Cl₅Cs₂In (P4/mmm, No. 123) by r2SCAN+rVV10 → magnetic moment 0.00 μB/atom
NNaSn (P6₃mc, No. 186) by optB86b-vdW → magnetic moment 0.00 μB/atom